C13H13NO4 in P-1, No. 2
functional: r2SCAN+rVV10 shifted to the HSE06 gap
refractive index at 589 nm (at 26° from b): 1.53
refractive index at 589 nm (at 9° from c): 1.96
refractive index at 589 nm (at 30° from a): 1.99

Ta5Ru6Zn in Cmmm, No. 65
functional: r²SCAN
mean Bader basin volume (Ta): 13.2 Å³
mean Bader basin volume (Ru): 17.7 Å³
mean Bader basin volume (Zn): 11.3 Å³

TaPd12Sn3 in P4/mmm, No. 123
functional: r²SCAN
resistivity times mean free path along worst axis: 243 ×10⁻¹⁶ Ω m²

Y4Cu2AgAl in R-3m, No. 166
functional: r²SCAN
field gradient's asymmetry (Al): 0.00
quadrupole coupling size (Al): 1.91 MHz
highest NQR line (Al): 0.572 MHz

LaY2MgAu4 in R-3m, No. 166
functional: r²SCAN
nearest neighbours (Mg–Au): 2.78 Å
nearest neighbours (Y–Au): 2.96 Å
nearest neighbours (La–Au): 3.15 Å

Ag2MnSb2S6 in C2/m
functional: r²SCAN
shear modulus: 23.8 GPa
Young's modulus: 62.6 GPa
Poisson ratio: 0.32
density: 5.06 g/cm³
hydrostatic bulk modulus: 56.4 GPa
universal anisotropy index: 0.70

TlAgIn2Cl8 in R-3, No. 148
functional: r2SCAN+rVV10 shifted to the HSE06 gap
refractive index at long wavelengths: 1.86
electronic permittivity: 3.45
refractive index at 589 nm: 1.90
birefringence at long wavelengths: 0.013
birefringence at 589 nm: 0.015
Abbe number: 29

C6H20N2O9Pt in P-1
functional: r2SCAN+rVV10
electron mass (at 5° from a): 19 m_e
electron mass (at 12° from b): 49 m_e

NaLiUF6 in P42nm, No. 102
functional: HSE
sizes of the largest moments within atomic spheres (U): 1.66 μB

InP2S6 in R3
functional: r2SCAN+rVV10
mean Bader charge (In): 1.41 e
mean Bader charge (P): 1.46 e
mean Bader charge (S): -0.72 e

C16H20MnN2O18 in P-1, No. 2
functional: r2SCAN+U+rVV10
volume: 9 Å³/atom

Ni2AuAl in Pmmn
functional: r²SCAN
formation energy: -0.3 eV/atom